Simulation summary

rev-vdW-DF2 with HSE06 band edges gives hydrogen in an interstitial position (H_i) in wurtzite CdS (chemical potentials referenced to the elemental phases) (remark: not checked against measurements) a formation energy (EF = Eg/2) of 0.59 eV and an energetically most favorable charge state, Fermi level halfway between VBM and CBM of 1 e. PBE0-D3(BJ)//ωB97X-D3(BJ) gives the process e⁻ + FeF2(CO)2 → FeF2(CO)⁻ + CO (DEA, gas phase) (remark: not checked against measurements) a thermochemical onset at 0 K of -1.22 eV. transition-state theory on HSE06-D3(BJ)//r²SCAN+rVV10 gives the reaction O-H* + RuO4 → O-RuO3(OH)* at a full inhibitor layer of methanesulfonic acid (bound by MeSO3H + OH* → CH3SO3* + H2O; 3.4 per nm²), less one molecule per cell, on amorphous SiO2 with 4.1 OH/nm² (A = 1.45 nm², P = 10 Pa) (remark: not checked against measurements; one patch of a glass that a learned potential made; the slab has a lower form; with estimated vibrations) a log10 k_fwd (k_fwd in s⁻¹, adsorbed reactant) at 250 °C of -3.0. PBE0-D3(BJ)//ωB97X-D3(BJ) predicts that the gas-phase ligand exchange ReF6 + Al(CH3)3 → Re(CH3)F5 + Al(CH3)2F (remark: not checked against measurements; strong spin-orbit coupling is left out) has an enthalpy of activation at 298 K (doublet pathway, from separated reactants) of 17.5 kJ/mol. r²SCAN with HSE06 band edges predicts that hydrogen in an interstitial position (H_i) in B-Nb2O5 (C2/c) (chemical potentials referenced to the elemental phases) (remark: a lower state may be missing; not checked against measurements) has a formation energy (EF = Eg/2) of -1.20 eV and an energetically most favorable charge state, Fermi level halfway between VBM and CBM of 1 e. ωB97X-D3(BJ) predicts that gaseous OsBr2⁺ (sextet, cation of: osmium dibromide) has an Os Hirshfeld charge of 0.75 e, a per-atom Br Hirshfeld charge of 0.12 e, an integrated spin density on the Os atom (Hirshfeld partitioning) of 3.99 and a spin population (Hirshfeld) of each bromine atom of 0.51. HSE06 on r²SCAN+rVV10 geometries predicts that antipolar orthorhombic Pbca ZrO2 with a gallium cation fraction of 12.5% and a compensating oxygen-vacancy concentration of 3.12% of O sites (fully relaxed, single Zr28Ga4O62 SQS) (remark: not checked against measurements; the polar phase is strongly distorted) has an energy difference from the polar Pca2_1 phase, E − E(Pca2_1) of 39.0 meV per formula unit. PBEsol on rescaled r²SCAN geometries gives a free-standing 0.61 nm thick (111) film of CoSi2 (Fm-3m) (6 atomic layers, Si termination top and bottom, bulk-truncated d12(Si–Co) = 0.77 Å, ordered Cl adatoms (8.2 nm⁻²) on the top face only, 300 K, I ∥ [10-1]) (remark: not checked against measurements) a width-normalized ballistic conductance at ΔEF = -0.2 eV of 5.21 G₀/nm, a width-normalized ballistic conductance at ΔEF = -0.1 eV of 4.66 G₀/nm, a width-normalized ballistic conductance at ΔEF = +0.1 eV of 3.43 G₀/nm and a width-normalized ballistic conductance at ΔEF = +0.2 eV of 3.25 G₀/nm. r²SCAN predicts that a technetium-on-silicon substitution (Tc_Si) in 4H-SiC (P63mc) (Si(k) site, total magnetization 2 μ_B (q = +1) and 1 μ_B (q = 0)) (remark: such values missed their lab check) has a luminescence band width at 0 K for capture of an electron by the defect with charge +1 of 0.30 eV and an emission linewidth at 0 K for hole capture by the 0 charge state of 0.32 eV. transition-state theory on HSE06-D3(BJ)//r²SCAN+rVV10 (no better than guessing on published processes) gives the initial uptake of MoCl5 after the inhibitor bis(dimethylamino)dimethylsilane (100 Pa; a layer with a one-molecule gap in each cell wherever it stays) on (100) face of Cu2O with 5.6 bridging OH groups per square nanometer, as a model of natively oxidized copper, against amorphous SiO2 with 4.1 OH groups per square nanometer (precursor partial pressure 10 Pa) (remark: r2SCAN+rVV10 missed its lab check on sticking probabilities; first steps on ideal surfaces, not a film's selectivity; one patch of a glass that a learned potential made; the slab has a lower form; this approach missed its lab check on selectivity; uptake on oxidised Cu may be too high) a log₁₀ of the uptake-rate ratio of oxidized Cu to SiO2 at 250 °C of 5.3. LAK on r²SCAN geometries gives an In atom (neighbours O at 2.09, 2.11, 2.30 and 2.37 Å; nearest metal Zn at 3.02 Å; 1.94 Å from the defect) with the most spin in its sphere at an O vacancy holding one H (charge 0; as H on metal; the missing O was bonded to 2 In and 2 Zn; nearest metals In at 1.9 Å, Zn at 2.0 Å, Zn at 2.2 Å, In at 2.7 Å and Zn at 3.5 Å) in amorphous InGaZnO_x (In/Ga/Zn molar ratio 1/1/2) (remark: not checked against measurements; a learned potential made the glass; the isotropic part lacks core polarization; this form is never the stable one in HSE06) an isotropic ¹¹⁵In HFCC of 6096 MHz, a principal value of A(¹¹⁵In) with the smallest magnitude of 5977 MHz, a principal ¹¹⁵In hyperfine coupling constant of intermediate magnitude of 5980 MHz and a largest-magnitude principal value of the ¹¹⁵In hyperfine tensor of 6331 MHz. ωB97X-D3(BJ) predicts that gaseous GaMe2(SiMe3)⁻ (doublet, anion of: dimethyl(trimethylsilyl)gallium) has a ZPE correction of 4.929 eV. r²SCAN predicts that an O atom (bonded to 3 In and 1 Zn at 1.96 to 2.22 Å) in amorphous InGaZnO_x (In/Ga/Zn molar ratio 4/1/1) (defect-free, melt-quenched sample 2) (remark: such values missed their lab check; a learned potential made the glass) has a ¹⁷O QCC (C_Q) of 1.80 MHz and an electric field gradient asymmetry parameter of 0.62. RPBE on r²SCAN geometries predicts that an extra Ru atom in amorphous Ti38B25N37 (relaxed from the largest voids, mean over sites) (remark: the same calculation in r2SCAN missed its lab check; a learned potential made the glass; single hops understate the barrier to diffusion) has an energy barrier of the most facile single hop of 1.53 eV and an insertion energy at the transition state of the easiest hop, with respect to bulk Ru of 2.21 eV. a collision-limit estimate on PBE0-D3(BJ) predicts that the gas-phase reaction GePh4 → GePh3 + Ph (remark: not checked against measurements) has an upper limit of log10 k∞ (k∞ in s⁻¹) at 200 °C of -19.6, an upper limit of log10 k∞ (k∞ in s⁻¹) at 300 °C of -12.6 and an upper limit of log10 k∞ (k∞ in s⁻¹) at 400 °C of -7.7. transition-state theory on optB88-vdW//r²SCAN+rVV10 gives the reaction O-H* + Ru(tmm)(CO)3 → O-Ru(CO)3(tmm·H)* (Ru(tmm)(CO)3 = tricarbonyl(trimethylenemethane)ruthenium) at a full inhibitor layer of butanethiol (bound by BuSH + OH* → C4H9S* + H2O; 3.3 per nm²) on amorphous HfO2 with 6.7 OH per nm² (1.19 nm² cell, gas at 10 Pa) (remark: not checked against measurements; from a constrained structure, not a true saddle; one patch of a glass that a learned potential made; the product can fall back, so it assumes a further step that takes 1 s; the true top may be higher; with estimated vibrations) a log10(r_net / s⁻¹) per site at 150 °C, competing reactions neglected of -23.2, a log10(r_net / s⁻¹) per site at 250 °C, competing reactions neglected of -21.5 and a log10(r_net / s⁻¹) per site at 350 °C, competing reactions neglected of -20.4. r²SCAN predicts that an O atom (bonded to 3 In; 3.22 Å from the defect) at an O vacancy (charge +2; the missing O was bonded to 3 In; nearest metals In at 2.2 Å, In at 2.6 Å, In at 2.7 Å, In at 3.4 Å and In at 3.7 Å) in amorphous In2O3 (remark: not checked against measurements; a learned potential made the glass; includes a lasting rearrangement of the glass; without the cell's charged background, about 0.2 eV higher per unit of positive charge; with the core hole its sign may differ) has an O 1s binding energy shift without final-state effects, relative to the O average in the defect-free film of 0.29 eV and an initial-state oxygen 1s core-electron binding energy minus that of the same atom without the defect of 0.26 eV. ωB97M-V//ωB97X-D3(BJ) predicts that the ion-pair process e⁻ + Rh(CO)(NH3) → [Rh(CO)]⁻ + [NH3]⁺ + e⁻ (gas phase) (remark: not checked against measurements; unsure, as CCSD(T) disagrees) has a thermochemical onset at 0 K of 10.52 eV. r²SCAN+rVV10//rev-vdW-DF2 predicts that the reaction Rh(hfac)(CO)2(g) + 7/2 O3(g) → Rh(s) + 5/2 CF2O(g) + 1/2 CO2(g) + 4 CO(g) + 7/2 O2(g) + HF(g) (hfac: hexafluoroacetylacetonate) (remark: this method missed its lab check, putting depositions too far uphill) has an electronic reaction energy ΔEr of -9.48 eV, a thermodynamic driving force as ΔG of reaction at 200 °C, each gas at 1 bar of -15.01 eV, a thermodynamic driving force as ΔG of reaction at 300 °C, each gas at 1 bar of -16.09 eV and a thermodynamic driving force as ΔG of reaction at 400 °C, each gas at 1 bar of -17.16 eV. scalar-relativistic MP2 predicts that the Ag + Ir system (two neutral atoms in free space) (state: lowest found, energy reference: free atoms) (remark: not checked against measurements; lacks spin-orbit coupling, which matters here) has a pair interaction energy at an interatomic distance of 1.1 Å of 169.0 eV, a pair interaction energy at an interatomic distance of 1.2 Å of 108.3 eV, a pair interaction energy at an interatomic distance of 1.3 Å of 69.33 eV, a pair interaction energy at an interatomic distance of 1.4 Å of 43.91 eV, a pair interaction energy at an interatomic distance of 1.5 Å of 27.57 eV and a pair interaction energy at an interatomic distance of 1.6 Å of 17.09 eV. HSE06 ΔSCF predicts that a Si atom (bonded to 1 O at 1.68 Å and 3 Si at 2.34 to 2.40 Å; 2.0 Å from the defect's centre; 2.7 Å into the Si from the interface) at a regular Si-Si bond with added Cl (charge +1; 1.5 Å into the Si from the interface) in a stack of atomistic model 2 of SiO2 on the (001) surface of silicon (remark: atoms' shifts narrowly missed their lab check; one small model of the interface; the named bond stays whole, and another breaks; the frozen core made Si's shifts 12% too large in test molecules) has a Si 2p core-level shift relative to the mean binding energy inside defect-free Si of 1.60 eV. r²SCAN+rVV10//rev-vdW-DF2 gives surface-bound CH4 on aluminum-terminated Al3Ti(110) (remark: the same calculation in rev-vdW-DF2 missed its lab check) a ΔE_ads (negative for stable adsorption) of -0.13 eV. ωB97X-D3(BJ) gives gaseous Ru(dmpd)⁻ (triplet, anion of: (2,4-dimethylpentadienyl)ruthenium) a Ru Hirshfeld charge of -0.06 e, a Hirshfeld charge on the 2,4-dimethylpentadienyl ligand of -0.94 e, an integrated spin density on the Ru atom (Hirshfeld partitioning) of 1.80 and a Hirshfeld spin population on the 2,4-dimethylpentadienyl ligand of 0.20. HSE06 predicts that interstitial Co in GeAsSe (Pnna) (remark: a lower state may be missing; this method missed its lab check) has a q_max (stable charge states) of 2 e and a lowest thermodynamically stable charge state of -1 e.